DFT results

Within optB86b-vdW, a sheet of rucklidgeite (PbBi2Te4) [R-3m] (2 layers) is found to have a hole mass (harmonic mean over directions) of 0.681 m_e.
Within PBEsol, the Al_Si defect (10-fold site) in rhombohedral CoNiSi₄ (cobalt nickel silicide) [R3̄m] (1/16 substitution) is found to have a substitution energy of 0.07 eV.
orthorhombic sodium bismuth sulfide (NaBiS₂) [Fdd2] was studied in PET-MAD-S 1.6 (machine-learned potential), where its formation energy equals -0.89 eV per atom.
Within PBE+D3(BJ), orthorhombic Br1 Cs3 I2(100) [Cmmm] (film thickness 6.3 Å) is found to have an electron affinity of 0.75 eV.
Within PBEsol, orthorhombic Ge2 Nb1 Si6 Ta1 W6 [Fmm2] is found to have a formation energy of 0.01 eV per atom.
Within r²SCAN, rhombohedral Al1 In3 N1 Sb3 [R3m] is found to have a density of 5.661 g/cm³, a mean distance to the nearest neighbour of 2.344 Å, a lattice constant a of 8.555 Å, a lattice constant c of 10.42 Å, a mean distance from In to its nearest neighbour of 2.297 Å and a mean distance from Al to its nearest neighbour of 1.895 Å.
orthorhombic HfTa₂Si₆ (hafnium tantalum silicide) [C222] was studied in SevenNet-l3i5 (machine-learned potential), where its volume equals 15.1 Å³ per atom.
CaZnHf2O4F4 [Cm] was studied in SevenNet-0 (machine-learned potential), where its bulk modulus equals 104 GPa.
The (112̄0) facet of rhombohedral copper chromium disulfide (CuCrS₂) [R3m] (film thickness 3.5 Å) was studied in SCAN, where its largest spin moment on one atom equals 3.096 μB.
pyrite-type nickel diphosphide was studied in PBEsol, where its lattice constant a equals 5.396 Å, its density equals 5.100 g/cm³, its mean distance to the nearest neighbour equals 2.211 Å and its shortest distance between two atoms equals 2.191 Å. In the lab, it shows a = 5.483 Å (pyrite, 298 K) and a density of 4.86 g/cm³ (pyrite, 298 K).
Within rVV10, a sheet of NiGaS2Br2 [Pmm2] (2 layers) (remark: doubtful) is found to have a cleavage energy of 0.32 J/m².
Within PET-MAD-S 1.6 (machine-learned potential), orthorhombic NaGaF₄ (sodium gallium fluoride) [Cmcm] is found to have a shear modulus (Hill average) of 36.04 GPa, a Young's modulus (Hill average) of 91.39 GPa, a highest zone-centre vibration of the computed cell of 623.6 cm⁻¹, a Poisson's ratio (Hill average) of 0.268, a longitudinal speed of sound in a polycrystal of 5.600 km/s and a transverse speed of sound in a polycrystal of 3.153 km/s.
cubic C3 Hf4 N1 [Pm3̄m] was studied in LDA, where its volume equals 11.8 Å³ per atom.
Within WC, tetragonal SrSn₂Pb intermetallic [P4/mmm] (remark: doubtful) is found to have a density of states within about 0.4 eV of the Fermi level of 0.454 states/eV per atom.
Within LDA, Al5InGa2N8 [Cm] (remark: doubtful: it includes the strain energy of another functional's geometry) is found to have an energy of mixing from In3GaN4 and Al3GaN4 in the Pm structure of 23.19 meV/atom.
A sheet of Ta2WS6 [Cm] (1 layer) was studied in PBE+D3(BJ), where its work function equals 5.87 eV.
monoclinic Y₂Al₃InN₆ (yttrium aluminum indium nitride) [C2/m] was studied in r²SCAN, where its volume equals 11.1 Å³ per atom.
Within HSE06@PBE, InGa3AlBP6 [P1] is found to have a calculated band gap of 1.92 eV.
Within LDA, a neutral W interstitial in WMoSe2Te2 [P-6m2] (24-atom cell, from the pure elements) (remark: doubtful: it includes the strain energy of another functional's geometry) is found to have a formation energy of 3.89 eV.
Within LDA, a neutral O vacancy in a sheet of PbO (36-atom cell) is found to have an ionization potential of 3.59 eV.
The Ag_Sr defect in NaCl-type strontia (25% Ag-doped) was studied in WC (remark: doubtful), where its net spin moment of the cell equals 0.168 μB and its largest spin moment on one atom equals 0.050 μB.
Within LDA, a neutral Al vacancy in GaAlAsSb [R3m] (28-atom cell, from the pure elements) (remark: doubtful: it includes the strain energy of another functional's geometry) is found to have a formation energy of 3.48 eV.
Within PBE, the (112̄0) facet of hexagonal ScAuGa intermetallic [P6₃mc] (film thickness 8.9 Å) is found to have a work function of 4.34 eV.
orthorhombic ZrTiSi₂ (zirconium titanium silicide) [Pmn2₁] was studied in LDA, where its density of states within about 0.2 eV of the Fermi level equals 0.287 states/eV per atom.